{"compound": "interfacial indium impurity on silicon lattice sites, ScSi(010) on Si(001)", "system": "1.69×10¹⁴ per cm²", "method": "r2SCAN", "remark": "a nearly equal site gives another shift; the Fermi level reaches a band edge; a lone dopant may differ; an idealized interface; this method failed its lab check", "Schottky barrier height for electrons [eV]": 0.01, "hole barrier height [eV]": 0.77}
{"compound": "monolayer SnS2 on Ag(111)", "method": "r2SCAN+rVV10 with HSE06 band edges", "remark": "this method failed a lab check: a barrier's change between two contacts, against spectra", "ΦBn [eV]": 0.138, "ΦBp [eV]": 2.325}
{"compound": "Ta2Si/Si(100) Schottky junction, with Mg segregation", "method": "r2SCAN with HSE06 band edges", "remark": "this method failed its lab check", "ΦBn [eV]": 0.34, "ΦBp [eV]": 0.78}
{"compound": "NiGa/6H-SiC(0001) Schottky junction", "method": "r2SCAN with HSE06 band edges", "remark": "this method failed its lab check", "ΦBn [eV]": 0.71, "ΦBp [eV]": 2.20}
{"compound": "1L-MoSi2N4/Pt(110) interface", "method": "r2SCAN+rVV10 with HSE06 band edges", "remark": "this method failed a lab check: a barrier's change between two contacts, against spectra", "ΦBn [eV]": 0.442, "ΦBp [eV]": 1.935}
{"compound": "La0.7Hf0.3O1.41N0.16/4H-SiC", "method": "r2SCAN with hybrid band edges", "remark": "a learned potential made the glass; this method failed a lab check: barrier for electrons", "conduction band offset (La0.7Hf0.3O1.41N0.16 relative to 4H-SiC) [eV]": 0.604}
{"compound": "Ni(001) in contact with HfGeO4(001) (scheelite type)", "method": "r2SCAN+rVV10 with HSE06 band edges", "ΦBn [eV]": 2.07}
{"compound": "Ti5Si3/4H-SiC(000-1) Schottky junction", "method": "r2SCAN with HSE06 band edges", "remark": "this method failed its lab check", "ΦBn [eV]": 1.72, "ΦBp [eV]": 1.41, "lab value": "Ti5Si3 on SiC (α): Schottky barrier for electrons 0.9 eV (n-type, polycrystalline silicide contact)"}